When kyawthuite (BiO4Sb) is calculated with HSE06, the highest Γ-point phonon frequency including LO-TO splitting is 801 cm-1.
When rock-salt EuTe is calculated with rev-vdW-DF2 (remark: the same as without the splitting, since it is a metal in rev-vdW-DF2), the highest Γ-point phonon frequency including LO-TO splitting is 119 cm-1. In experiments on EuTe (phase not stated), the zone-centre LO phonon is 145 cm⁻¹ (1.8 K, resonant Raman scattering).
When orthorhombic PdSe2 (space group Pbca, #61) is calculated with vdW-DF-cx (remark: the same as without the splitting, since it is a metal in vdW-DF-cx), the highest Γ-point phonon frequency including LO-TO splitting is 193 cm-1.
When spinel Co3O4 is calculated with HSE06, the highest Γ-point phonon frequency including LO-TO splitting is 745 cm-1.
When Ca(OH)2 (space group P-3m1) is calculated with HSEsol, the highest Γ-point phonon frequency including LO-TO splitting is 3858 cm-1.
When perovskite F3KMg (space group Pm-3m, #221) is calculated with r²SCAN+D4, the highest Γ-point phonon frequency including LO-TO splitting is 572 cm-1.
When AlC3Ta4 (space group P6_3/mmc, #194) is calculated with r²SCAN+D3 (remark: the same as without the splitting, since it is a metal in r²SCAN+D3), the highest Γ-point phonon frequency including LO-TO splitting is 688 cm-1.
We ran BLYP on spinel Fe2O4Zn and found that its highest Γ-point phonon frequency including LO-TO splitting is 575 cm-1.
When chalcopyrite GeP2Zn is calculated with r²SCAN+D4, the highest Γ-point phonon frequency including LO-TO splitting is 407 cm-1.
When fluorite EuF2 is calculated with optB86b-vdW (remark: the same as without the splitting, since it is a metal in optB86b-vdW), the highest Γ-point phonon frequency including LO-TO splitting is 281 cm-1. When it is measured, the zone-centre LO phonon is 347 cm⁻¹ (fluorite, 298 K).
We ran PBE on YBCO (Ba2YCu3O7) (remark: the same as without the splitting, since it is a metal in PBE) and found that its highest Γ-point phonon frequency including LO-TO splitting is 551 cm-1.
We ran B3LYP on cubic BaF2 and found that its highest Γ-point phonon frequency including LO-TO splitting is 330 cm-1 and its ωLO(Γ) is 330 cm-1. Experimentally, it has a zone-centre LO phonon of 333 cm⁻¹ (fluorite, 100 K).